DFT results

formula; symmetry; method; result
Pd₃Ba₂As₃; Immm, orthorhombic; r2SCAN; "d_NN(Pd–As) 2.53 Å; d_NN(Ba–Pd) 3.33 Å; d_NN(Ba–As) 3.39 Å"
AlZn₃Y; I4mm, tetragonal; r2SCAN; "wavelength of the reflectance dip 690 nm; reflectivity at the dip 47 %"